DFT results

Calculations on Ca3PClIBr [Pmmm] with r2SCAN meta-GGA (remark: doubtful: the cell and its end members may not have kept one structure) yield an energy of mixing from Ca3PClBr2 and Ca3PClI2 in the P4/mmm structure of 4.165 meV/atom.